First-principles data

MgZnSi2P4 (space group I-4) by LC-ωPBE => computed widest gap near the Fermi level 6.374 eV, computed gap between filled and empty levels 6.374 eV
PbCd3SSe3 (space group Pmm2), neutral Se-on-Pb antisite, 32-atom cell by r2SCAN meta-GGA => computed widest gap near the Fermi level 1.399 eV, computed gap between filled and empty levels 1.399 eV
LiBr (space group F-43m), I substituting for Br, 1 in 27 by GW (G₀W₀@r2SCAN) => computed widest gap near the Fermi level 7.254 eV, computed gap between filled and empty levels 7.254 eV [expt.: undoped LiBr (NaCl structure, Fm-3m): band gap 7.6 eV]
Ag4TiSe4 (space group I-42m), Ti-site vanadium, sublattice concentration 1/4 by GW (G₀W₀@r2SCAN) => computed widest gap near the Fermi level 0.667 eV, computed gap between filled and empty levels 0.667 eV
KAg2VO4 (space group I-42m) by DFT-LDA => computed widest gap near the Fermi level 1.040 eV, computed gap between filled and empty levels 1.040 eV
Pb4Cd3S5Te2 (space group P1), neutral vacant S site (Va_{S}) (site 4 of 5), periodic cell with 28 atoms by r2SCAN meta-GGA => computed widest gap near the Fermi level 1.012 eV, computed gap between filled and empty levels 1.012 eV
Ga2Al4As5Sb (space group Cm), As-site Si (Si_{As}) (site 2 of 5), sublattice concentration 1/15 by HSE06 hybrid DFT (remark: doubtful: the k-mesh, or the interpolation on it, may be too coarse) => computed widest gap near the Fermi level 1.389 eV
In2Ga3Al3P8 (space group Pm), neutral vacant Al site (Va_{Al}) (site 1 of 3), periodic cell with 32 atoms by DFT-LDA => computed widest gap near the Fermi level 0.830 eV, computed gap between filled and empty levels 0.000 eV
MgHgZn4Te6 (space group P3m1), Be substituting for Mg, 1 in 4 by DFT (PBEsol) => computed widest gap near the Fermi level 0.557 eV, computed gap between filled and empty levels 0.557 eV
rhombohedral BiAlO3 (space group R3c), Ge substituting for Al, 1 in 8 by HSE06 hybrid DFT => computed widest gap near the Fermi level 3.959 eV, computed gap between filled and empty levels 0.000 eV
Sr3YRhO6 (space group R-3c) by DSH => computed widest gap near the Fermi level 5.753 eV, computed gap between filled and empty levels 5.753 eV
AgPS4 (space group P-1) by DD-PBE0 => computed widest gap near the Fermi level 1.389 eV, computed gap between filled and empty levels 1.389 eV